Calculations on V_O defect in the interface region of SiO₂ on Si(110) (0.7 Å into the amorphous SiO2 from interface 1, total charge 0, reaction: Si-Si + H2 → Si-H + H-Si) with HSE06 (remark: one path at one site in one model; may include a change elsewhere in the stack; not checked against measurements) yield a relative energy of the initial state (zero: separated neutral site and H₂ gas molecule) of 0.36 eV, a transition-state energy, E_TS, with the bare neutral site and H₂ in the gas phase as the energy zero of 1.86 eV and a final-state energy relative to the isolated neutral site and gas-phase H₂ of -0.62 eV. Calculations on interstitial N in zinc-blende GaAs (space group F-43m) (net spin 0 μB at charge +1 and 1 μB at charge 0, in a metastable form at charge +1) with r²SCAN (remark: one charge would lose its carrier to a band) yield a configuration coordinate displacement ΔQ for the +1/0 transition of 1.01 amu^½ Å and a peak atomic displacement for the +1/0 charge-state pair of 0.03 Å. With HSE06, we obtain for a substitutional Se impurity in diamond (carbon) (N↑ − N↓ equivalent to 1 μB at q = +1 and 0 μB at q = 0) (remark: such energies were too low in their lab check) a vertical transition energy for radiative electron capture, initial charge state +1 of 1.03 eV, an E_opt (vertical), electron photoionization to the conduction band from charge 0 of 1.84 eV, a vertical optical emission energy, defect to valence band, charge 0 before capture of 3.45 eV and a vertical photoionisation energy for hole release from charge state +1 of 4.27 eV. With harmonic transition-state theory on r2SCAN+rVV10//rev-vdW-DF2, we obtain for the reaction Ru(cymene)(tmm)* → Ru(cyclo[C(C(CH3)2)CHCHC(CH3)CHCH])(tmm)* + H* on Ru(0001) precovered with 7.5 O per nm² (1.59 nm² cell, cymene: p-cymene, tmm: trimethylenemethane) (remark: the same calculation in rev-vdW-DF2 missed its lab check on clean surfaces' barriers; the barrier may be too high, as the path starts above the reactants' lowest state; may be too fast, as any rise to the separated fragments isn't counted) a log10 k_f(200 °C) in s⁻¹ of 1.7, a log10 k_f(300 °C) in s⁻¹ of 3.6 and a log10 k_f(400 °C) in s⁻¹ of 4.9. With PBEsol on HSE06 geometries, we obtain for the complex formed by a H interstitial defect and Si substituting for Ga in gallium monophosphide (charge +1, spin 1/2, about C3v symmetry, nucleus: P with 4 Ga at 2.34 to 2.36 Å, 3.56 Å from the atom with the most spin, mean of 3 alike) (remark: this charge is never the stable one) a local spin population from Voronoi analysis of 0.016 electrons. With r²SCAN, we obtain for a Zn atom (bonded to 4 O; 3.64 Å from the defect) at an O vacancy holding two H (charge +2; as one H on metal and a hydroxyl; the missing O was bonded to 2 Ga and 1 Zn; nearest metals Ga at 1.7 Å, Ga at 1.9 Å, Zn at 2.3 Å, Zn at 2.7 Å and Ga at 3.4 Å) in a-GaZnO (Ga:Zn = 1:1) (remark: not checked against measurements; a learned potential made the glass; without the cell's charged background, about 0.2 eV higher per unit of positive charge; with the core hole its sign may differ) a ΔE_B(Zn 1s, initial state) with respect to the pristine-film Zn average of 0.07 eV and an initial-state Zn 1s core-level shift (CLS) from the same atom's binding energy in the pristine structure of 0.10 eV. Calculations on an O atom (bonded to 1 In and 2 Ga at 1.83 to 2.16 Å) in a-InGaO (In:Ga = 1:2) (pristine structure from quench run 4) with r2SCAN with semicore states (remark: such values missed their lab check; a learned potential made the glass) yield an oxygen-17 quadrupolar coupling C_Q of 5.04 MHz. With harmonic transition-state theory on optB88-vdW//rev-vdW-DF2, we obtain for the reaction Ti(CH3NCH2)(N(CH3)2)2(Cp)* → Ti(N(CH3)2)2(Cp)* + CH3NCH2* on Si-terminated TiSi(210) (axes b < c < a) (remark: the same calculation in rev-vdW-DF2 missed its lab check on barriers; the barrier may be too low, as DFT didn't follow the whole path) a log10 k_f(200 °C) in s⁻¹ of 11.1, a log10 k_f(300 °C) in s⁻¹ of 11.4, a log10 k_f(400 °C) in s⁻¹ of 11.6 and a log10 k_b (s⁻¹ per site, unit coverages) at 300 °C of 0.8. Calculations on the reaction Al(CH3O)I* → AlI* + CH3O* on Al-terminated D023-ZrAl3(110) with harmonic transition-state theory on RPBE//rev-vdW-DF2 yield a log10 k_f(200 °C) in s⁻¹ of 4.1, a log10 k_f(300 °C) in s⁻¹ of 5.6, a log10 k_f(400 °C) in s⁻¹ of 6.5 and a log10 k_b (s⁻¹ per site, unit coverages) at 300 °C of 7.9. Calculations on the reaction HI* → H* + I* on Ir(111) precovered with 1.9 hfac per nm² (1.61 nm² cell, hfac: hexafluoroacetylacetonate) with r2SCAN+rVV10//rev-vdW-DF2 (remark: the same calculation in rev-vdW-DF2 missed its lab check on clean surfaces' barriers; any barrier to entering the layer is left out; the saddle is mainly another motion than the bond's breaking) yield an apparent activation energy relative to the gas-phase reactant of -0.91 eV. With r²SCAN, we obtain for one O atom captured by the N monovacancy in tetragonal Ti₂CN (space group I4₁/amd) (O adjacent to 6 Ti) a nearest O–Ti separation of 2.22 Å and an off-center displacement of O from the vacancy at the nearest ideal N site of 0.00 Å. With DD-PBE0 on HSE06 geometries, we obtain for the complex formed by a vacancy on the Hf sublattice and Ti substituting for Hf in zircon-type hafnium(IV) silicate (charge -1, spin 1/2, about C1 symmetry, nucleus: O with 1 Si at 1.69 Å and 1 Hf at 2.36 Å, with the most spin) (remark: this charge is never the stable one) an isotropic ¹⁷O HFCC of -43.9 MHz, an axial component of the ¹⁷O hyperfine tensor, (A∥ − A_iso)/2 of -131 MHz, a ¹⁷O quadrupolar coupling constant C_Q of -14.8 MHz and a local spin population from Voronoi analysis of 0.884 electrons. Calculations on cubic nickel (space group Fm-3m) (stretched along [111], otherwise unconstrained) with r²SCAN (remark: the same calculation in PBEsol missed its lab check; in PBEsol an instability sets in before the peak) yield an ideal tensile strength (first maximum of the true stress) of 36.0 GPa. With HSE06 ΔSCF on r2SCAN+rVV10 geometries, we obtain for an N atom (in CuH3N2; bonded to H, N and Cu) of the adsorbed product of the step O-Cu(hfac)* + N2H4 → O-Cu(NHNH2)* + Hhfac (earlier: Cu(hfac)2 binds at O-H and loses hfac as Hhfac) on silanol-terminated SiO₂ (α-cristobalite, (101) face) with 4.9 single ≡Si–OH sites per nm² (surface coverage 0.61 nm⁻²) (remark: its lab check passed, but had no case like this; the product may have lower forms; less sure, as electrons probably drifted into a level that the hole pulls down; about the mean of a spin-split line) a N 1s core-level binding energy (CLBE, from the surface's pre-adsorption vacuum level, aligned to one measured peak) of 406.23 eV. Calculations on tetragonal P42/nmc HfO₂ with La substituting 6.25% of the cation sites and H substituting 3.12% of the anion sites (fully relaxed, single Hf₃₀La₂O₆₂H₂ SQS) with r2SCAN+rVV10 (remark: the tetragonal cell is distorted, and is tetragonal only on average) yield an effective coordination number (ECN) of H of 2.4 and a mean bond distance of H to its bonded neighbours of 2.076 Å. With r2SCAN on r2SCAN+rVV10 geometries, we obtain for a C atom (bonded to 3 H and Ga; C-Ga 1.98 Å) of intact adsorbed GaMe3 on AlN(10-10), with one NH2 on each top Al and one H on each top N (coverage 1.08 per nm²) a Bader charge on C in the ground state of -0.42 e, a q_Bader(C) with the core hole (hole charge included) of -1.21 e and a core-hole-induced increase in the adsorbate's Bader electron count (overestimates CT) of 0.10. With DD-PBE0 on HSE06 geometries, we obtain for the complex formed by W substituting for Hf and Al substituting for Zr in hafnium zirconate (space group Pc) (polar orthorhombic phase, Hf and Zr in alternate (001) planes, charge -3, spin 1, about C1 symmetry, nucleus: Hf with 7 O at 2.07 to 2.22 Å, 3.31 Å from the atom with the most spin) a local spin population from Voronoi analysis of 0.025 electrons. Calculations on a Ga atom (neighbours O at 1.85, 1.85, 1.86 and 1.87 Å; nearest metal Ga at 3.06 Å; 4.67 Å from the defect) at an O vacancy with one H 2.3 Å away (charge 0; as H on metal; the missing O was bonded to 3 Ga; the metals nearest to the vacant site are Ga at 1.8 Å, Ga at 2.0 Å, Ga at 2.2 Å, Ga at 3.1 Å and Zn at 3.4 Å) in amorphous Ga-Zn oxide (Ga:Zn = 5:1) with HSE06 on r2SCAN geometries (remark: a learned potential made the glass; this form is never the stable one in HSE06) yield a site-projected s spin magnetisation (PAW sphere) of 0.003 electrons, an on-site p spin magnetisation within the PAW radius of 0.002 electrons and a d-orbital spin population in the atom's PAW sphere of 0.001 electrons. With DD-r2SCAN, we obtain for N on C's site next to O on C's site in 4H-SiC (space group P63mc) (on the hexagonal site of C and the quasi-cubic site of C, net spin 1 μB at charge 0 and 0 μB at charge -1, in a metastable form at charge -1) (remark: one charge is never the lowest (negative U)) a configuration coordinate displacement ΔQ for the 0/-1 transition of 2.66 amu^½ Å and a peak atomic displacement for the 0/-1 charge-state pair of 0.29 Å. Calculations on a ferroelectric Pca2_1 Hf₀.₅Zr₀.₅O₂(001) film sandwiched between Mo(110) electrodes under short-circuit conditions (8 cation planes thick, ordered alloy, bcc Mo strained to fit the film, single domain, polarization counted from cubic fluorite, with Si in place of all the outermost cations at its top interface, polarized away from the top interface) with RPBE on r2SCAN+rVV10 geometries (remark: not checked against measurements) yield an out-of-plane electric field E_z inside the film (negative if antiparallel to P) of -1.4 MV/cm. With r2SCAN+rVV10, we obtain for (K, Ta) co-doped Ruddlesden-Popper Sr₄Ti₃O₁₀ (2 K on Sr sites and 2 Ta on Ti sites per 2 formula units) (lowest-energy configuration found, zero stress, SG C2, ideal RP-cell axes a ≤ b) (remark: not checked against measurements; the Ruddlesden-Popper cell can't hold tilts that may lower it; includes local shifts around the defects) an average polar displacement of Ti along a of 0.000 Å, an average polar shift of Ti in the b direction of 0.000 Å and a c component of the average Ti polar displacement of 0.031 Å. Calculations on an ordered monolayer of the thiol C10H5F17S (R-SH → RS* + ½ H2, R = 1H,1H,2H,2H-perfluorodecyl) on bare WC(0001), ending in W with BEEF-vdW on rev-vdW-DF2 geometries (remark: not checked against measurements; a small difference, which magnifies errors) yield a differential reaction energy per molecule from 2.28 to 2.73 molecules/nm² (negative = favorable) of -3.3 eV and a differential reaction energy per molecule from 2.73 to 3.42 molecules/nm² (negative = favorable) of -2.6 eV. Calculations on the reaction Cu(P(CH3)3)(Cp)* → Cu(P(CH3)3)* + (Cp)* on Al/Cu-terminated θ-CuAl2(101) with optB88-vdW//rev-vdW-DF2 (remark: the same calculation in rev-vdW-DF2 missed its lab check; a bond is so stretched that an adsorbate may be little more than its pieces; the saddle has no imaginary mode on a rigid slab) yield an activation barrier relative to the adsorbed reactant of 0.06 eV. Calculations on the complex formed by Zr substituting for La and F substituting for O in hexagonal lanthanum sesquioxide (space group P-3m1) (charge +1, spin 1/2, on the O site with 6 La at a mean 2.73 Å, about C1 symmetry, nucleus: La with 7 O at 2.34 to 2.78 Å, 6.39 Å from the atom with the most spin) with DD-PBE0 on HSE06 geometries (remark: hardly checked against measurements for such a metal; the isotropic part lacks core polarization) yield a ¹³⁹La Fermi contact hyperfine coupling of 13.4 MHz and a ¹³⁹La dipolar hyperfine term A_dip (A∥ = A_iso + 2A_dip) of -0.23 MHz.